DFT results

Crystal  Case  Method  Remark  Result
reaction Ni(CH2CHCH2)(Cp)* → Ni(CH2CHCH2)* + (Cp)* on Al-terminated Ni2Al3(10-11)  -  rev-vdW-DF2  this method puts whole depositions too far uphill  reaction energy (each species adsorbed separately) -2.86 eV
dissociation of adsorbed CNH2 into adsorbed CNH and H on Pt(111)  -  optB88-vdW//rev-vdW-DF2  not checked against measurements  reaction energy (each species adsorbed separately) 0.65 eV
loss of one Cl atom from adsorbed RuCl(CO)2 to the Al/Ru-terminated RuAl(110) surface, leaving Ru(CO)2* and Cl*  -  optB88-vdW//rev-vdW-DF2  this method puts whole depositions too far uphill  reaction energy (each species adsorbed separately) -0.01 eV
amorphous La2Hf2O7  reaction Hf-O + H2 → Hf-H + H-O of one molecule with one Hf-O bond, lowest found in a search over such bonds  r2SCAN+rVV10  this method missed its lab check on reaction energies; a learned potential made the glass; the search is unsure in glasses with a metal; the energy may include a settling of the glass  reaction energy (from the free gas and the empty glass, negative if favourable) -0.02 eV
Si(111) with one Cl on each top Si atom  etch step (*Si)3SiCl + Br2(g) → (*Si)2SiBrCl + *SiBr (Br2 breaking the Si-Si back bond), 1.15 nm² cell  RPBE//r2SCAN+rVV10  not checked against measurements; an adsorbed atom ends beneath the surface  reaction energy (from the separated reactants to the product, at the best site found) 3.84 eV
elementary step CH3CH2CH* → CH3CH2C* + H* on the Al/Cu-terminated θ-CuAl2(101) surface  -  RPBE//rev-vdW-DF2  not checked against measurements  reaction energy (each species adsorbed separately) 0.43 eV
a-SiC:H (42 at.% H, Si40C44H60)  reaction Si-H + HBr → Si-Br + H2 of one molecule with one Si-H bond, lowest found in a search over such bonds  r2SCAN on r2SCAN+rVV10 geometries  the same calculation in r2SCAN+rVV10 missed its lab check on reaction energies; the glass is a bond-switching model  reaction energy (from the free gas and the empty glass, with the by-product removed to the gas, negative if favourable) -0.81 eV
hydroxylated monoclinic HfO2(-111) with 2.3 terminal and 2.3 bridging OH/nm²  reaction O-SiH2(NEt2)* + H2O → O-SiH2(OH)* + HNEt2 (co-reactant's ligand exchange; following O-H* + SiH2(NEt2)2 → O-SiH2(NEt2)* + HNEt2; the grafted Si is bonded to one O of the surface), 1.31 nm² cell  rev-vdW-DF2//r2SCAN+rVV10  not checked against measurements; the by-product is still bonded  reaction energy (from the separated reactants to the adsorbed products, before desorption) -0.51 eV; desorption energy of the gaseous product 0.05 eV
the reaction O3* → O2* + O* on Ir(111) precovered with 7.8 CO per nm²  1.03 nm² cell  RPBE//rev-vdW-DF2  not checked against measurements; the layer rearranges into a higher form than its reference, and a lower one may exist; an adsorbed state may be short-lived; it may split as it lands  reaction energy (each species adsorbed separately) -1.90 eV
loss of one H atom from adsorbed CH2CHC to the surface, forming CHCHC* and H*, on Si-terminated Mo5Si3(110)  -  r2SCAN+rVV10//rev-vdW-DF2  not checked against measurements  reaction energy (each species adsorbed separately) 0.14 eV
Si3N4 (amorphous, surface NH2: 4.3 nm⁻², surface NH: 4.3 nm⁻²)  etch step (*N)2(*NH)Si(NH2) + HF(g) + HF(g) → (*N)2SiF(NH2)···*NH2 + HF(g) (HF adding across the Si-N back bond (to *NH), with a second HF as the proton's relay), at the Si that starts bonded to N at 1.71, N at 1.71, N at 1.81 and N at 1.85 Å, 1.16 nm² cell  HSE06-D3(BJ)//r2SCAN+rVV10  not checked against measurements; its edge-sharing tetrahedra may be unusually reactive; one patch of a glass that a learned potential made; one site of one small amorphous model; other bonds change too; the surface is metastable, as it has a lower form  reaction energy (from the separated reactants to the separated products) -2.66 eV; reaction energy (from the separated reactants to the adsorbed products, before desorption) -3.05 eV; desorption energy of the gaseous product 0.38 eV
otherwise clean Ge(001)-2×1  reaction AsH* → As* + H* (decomposition of an adsorbed fragment; the group's H moves to a surface Ge atom that is three or more bonds from its site) bridging neighbouring atoms of two dimers in one row (Ge and Ge), 2.56 nm² cell  rev-vdW-DF2//r2SCAN+rVV10  not checked against measurements; other bonds change too; the surface rearranged as it relaxed  reaction energy -0.26 eV
loss of one H atom from adsorbed AlH(CH3)2 to the surface, forming Al(CH3)2* and H*, on Al-terminated NiAl(100)  -  optB88-vdW//rev-vdW-DF2  this method puts whole depositions too far uphill  reaction energy (each species adsorbed separately) -0.13 eV
AlH2(CH3)* dissociation to AlH(CH3)* + H* on the (110) face of Al-terminated D0₂₃ (ZrAl3-type) ZrAl3  -  rev-vdW-DF2  this method puts whole depositions too far uphill  reaction energy (each species adsorbed separately) 0.17 eV
otherwise unpassivated InN(10-10) surface  reaction OH* → O* + H* (decomposition of an adsorbed fragment; the group's H moves to a surface N atom that is three or more bonds from its site, and its O atom bonds to a surface In atom that is two bonds from its site) at two bonded surface atoms (In-OH and N-H), 1.61 nm² cell  r2SCAN+rVV10  not checked against measurements  reaction energy 0.24 eV; reaction energy (to the product, at the best site found) -0.18 eV
α-cristobalite SiO2(101) at a hydroxyl coverage of 4.9 nm⁻² (one OH per silanol Si)  reaction O-Al(iBu)2* → O-AlH(iBu)* + Me2C=CH2 (β-hydride elimination; following O-H* + Al(iBu)3 → O-Al(iBu)2* + isobutane; the grafted Al is bonded to one O and one OH of the surface), 1.63 nm² cell  rev-vdW-DF2//r2SCAN+rVV10  not checked against measurements  reaction energy (to the separated products) 1.87 eV; reaction energy (to the separated products, at the best site found) 1.13 eV; reaction energy (to the adsorbed products, before desorption) 1.09 eV; desorption energy of the gaseous product 0.78 eV
bare GaP(110) surface  etch step (*P)2(*PH)GaCl → the surface without it + GaCl(g) (GaCl leaving; once the site has reacted with 1 HCl), 1.25 nm² cell  r2SCAN+rVV10  not checked against measurements; it's only for a move to another site  reaction energy (to the adsorbed products, before desorption) 2.01 eV
Y2O3 (bixbyite), (111) surface, no adsorbates  ligand transfer O* + PCl3 → O-PCl2* + Cl*, which hands Cl to a top Y atom (originally bonded to 5 O), 1.94 nm² cell  rev-vdW-DF2//r2SCAN+rVV10  not checked against measurements; the ligand ends on another atom  reaction energy (from the separated reactants to the product) -3.29 eV; reaction energy (from the separated reactants to the product, at the best site found) -3.77 eV
cleavage of CH4* into CH3* and H* on Ru(10-15) with 7.4 CH3 per nm² preadsorbed  1.35 nm² cell  r2SCAN+rVV10//rev-vdW-DF2  not checked against measurements  reaction energy (each species adsorbed separately) 0.42 eV
reaction Mo(C6H6)2* + O* → Mo(cyclo[CCHCHCHCHCH])(C6H6)* + OH* on Mo(321)  -  r2SCAN+rVV10//rev-vdW-DF2  this method puts whole depositions too far uphill; an adsorbate's ring lies on the surface, and has nearly left its metal  reaction energy (each species adsorbed separately) 0.01 eV
reaction Si2H6* + F* → SiH3SiH2* + HF* on Si-terminated IrSi(011) (axes b < a < c) precovered with 5.1 F per nm²  1.57 nm² cell  RPBE//rev-vdW-DF2  not checked against measurements; an adsorbed state may be short-lived; it may split as it lands; the surface itself rearranges; the layer rearranges into a higher form than its reference, and a lower one may exist; a bond is so stretched that an adsorbate may be little more than its pieces  reaction energy (each species adsorbed separately) -1.24 eV
CH2OH* scission to CHOH* + H* on Si-terminated ZrSi2 (021) (axis convention c < a < b)  -  r2SCAN+rVV10//rev-vdW-DF2  not checked against measurements  reaction energy (each species adsorbed separately) 0.44 eV
decomposition of adsorbed CHCHC to adsorbed CCHC and adsorbed H on silicon-terminated HfSi(210) (indexed with b < c < a)  -  rev-vdW-DF2  not checked against measurements  reaction energy (each species adsorbed separately) 0.61 eV
reaction of adsorbed Ta(CH3O)5(NH2) with adsorbed H to form adsorbed Ta(CH3O)4(NH2) and CH3OH on the N-terminated (10-11) surface of ε-TaN  -  r2SCAN+rVV10//rev-vdW-DF2  this method puts whole depositions too far uphill; a bond is so stretched that an adsorbate may be little more than its pieces  reaction energy (each species adsorbed separately) -0.18 eV
dissociation of adsorbed CH3OH into adsorbed CH3O and H on F-precovered Rh(111) (11.9 F atoms per nm²)  1.01 nm² cell  RPBE//rev-vdW-DF2  not checked against measurements  reaction energy (each species adsorbed separately) 1.65 eV
SiClI* dissociation into SiCl* + I* on ScSi(010) (Sc/Si termination, c < a < b setting)  -  rev-vdW-DF2  not checked against measurements; a bond is so stretched that an adsorbate may be little more than its pieces  reaction energy (each species adsorbed separately) -1.50 eV
H-containing amorphous SiBCN (8 at.% H, simulated as Si28B24N54C8H10)  reaction Si-N + CH3OH → Si-OCH3 + H-N of one molecule with one Si-N bond, at one 1.77 Å bond picked for a low transition state, with the attacked Si bonded to 3 N and 1 C, and the leaving N to 1 H, 1 B and 1 Si at angles of 108° and 146° to the bond  r2SCAN on r2SCAN+rVV10 geometries  the same calculation in r2SCAN+rVV10 missed its lab check on reaction energies; the glass is a bond-switching model; other bonds change too; this glass's gap and easiest reactions may be those of defects  reaction energy (from the free gas and the empty glass, negative if favourable) -1.25 eV
the reaction TiCpCl3* + SiI3* → TiCpCl2* + SiClI3* on Si/Ti-terminated Ti5Si3(0001)  -  optB88-vdW//rev-vdW-DF2  this method puts whole depositions too far uphill; the program warned about an electronic state; an adsorbate's ring lies on the surface, and has nearly left its metal; an adsorbed state has a lower form, perhaps behind a barrier; a pose with a barely broken bond is lower  reaction energy (each species adsorbed separately) 0.95 eV
amorphous SiO_x network with stoichiometry x = 1.5 (represented by Si44O66)  reaction Si-Si + HCl → Si-Cl + H-Si of one molecule with one Si-Si bond, at one 2.38 Å bond picked for a low transition state, with the attacked Si bonded to 3 O and 1 Si, and the leaving Si to 2 O and 2 Si at angles of 108°, 108° and 115° to the bond  r2SCAN+rVV10  this method missed its lab check on reaction energies; the glass is a bond-switching model  reaction energy (from the free gas and the empty glass, negative if favourable) -0.90 eV
Si0.5Ge0.5(100)-2×1 with one Cl saturating the dangling bond of each dimer atom  etch step (*Si)GeCl3 + *Si-Cl → *Si-*Si + GeCl4(g), where the two that stay were already bonded before the step (GeCl4 leaving, with a neighbour's Cl; once the site has reacted with 2 HCl), at the Ge that starts bonded to Cl at 2.15, Cl at 2.16, Cl at 2.16 and Si at 2.45 Å, whose 2.45 Å bond breaks, 1.22 nm² cell  RPBE//r2SCAN+rVV10  not checked against measurements; includes the strain of a crowded layer; may include the relief of strain in an etched pit; one random arrangement of the alloy  reaction energy (to the adsorbed products, before desorption) 0.09 eV
hydrogen-terminated 4H-SiC(000-1) with one C-H bond per top-layer C atom  etch step F2(g) → F (on a further H) + F (on the site's neighbour Si), with the surface's C-Si and C-H parted, which frees HF (the first reaction of F2 near the C-Si back bond of (*Si)3CH), 0.98 nm² cell  rev-vdW-DF2//r2SCAN+rVV10  not checked against measurements; on the hexagonally stacked one of this polytype's two terraces; the path was followed in a higher electronic state  reaction energy (from the separated reactants to the product) -2.81 eV
reaction CH2C(CH2)NC* → CH2CCH2* + CN* on Ni-terminated δ-Ni2Si(100) (axes b < a < c) precovered with 7.6 Si per nm²  1.05 nm² cell  r2SCAN+rVV10//rev-vdW-DF2  not checked against measurements  reaction energy (each species adsorbed separately) -0.02 eV